DFT results

trigonal SrBeSbH(11-20) (P3m1) by r2SCAN+rVV10 => ionisation energy 4.38 eV
BiSbTe3 (R3m) by r2SCAN+D4 => compression modulus 27 GPa
rhombohedral Rb2CeTe3O12 (R-3m) by DFT (r2SCAN) => total magnetic moment per atom 0.00 μB/atom
hexagonal Ta2GaP (P6_3/mmc), spin polarisation off by DFT (r2SCAN) => atomic volume 16.9 Å³/atom
monoclinic ordered Hf0.75Ti0.25V2(100) (Cm) by DFT (r2SCAN) => specific surface energy 2.13 J m-2
tetragonal FeCuSb (P4/nmm) by DFT (r2SCAN) => mass density 8.37 g cm⁻³, E_compound − E_competing phases 45 meV per atom, cohesive energy E_c 3.66 eV atom⁻¹, total density of states (TDOS) at E_F 0.38 per eV per atom
monoclinic Y7FeAl24O48 (C2) by DFT (r2SCAN) => atomic volume 10.6 Å³/atom
Ni2TaGa (Fm-3m), (110) surface by DFT (r2SCAN) => ΔE_ads of undissociated NH3 at the r²SCAN level -1.51 eV
monoclinic Mg2V4O9 (C2/c) by DFT (r2SCAN) => heat of formation -2.74 eV atom⁻¹
cubic ordered Ga0.25Al0.75As (I-43m), elements: As and Ga by DFT (r2SCAN) => minimum As/Ga site-exchange energy 2.78 eV
orthorhombic Ti3GeO8 (Cmmm) by r2SCAN+rVV10 => compression modulus 245 GPa
orthorhombic ZrWSi (Pnma) by DFT-PBEsol => resistivity scaling figure of merit ρ_0 × λ 19.9 10⁻¹⁶ Ω m², ρλ figure of merit along the optimum axis 15.7 10⁻¹⁶ Ω m², resistivity–mean free path product along the least favorable axis 24.9 10⁻¹⁶ Ω m², transport spin polarization (negative if minority spins dominate) 0.00 %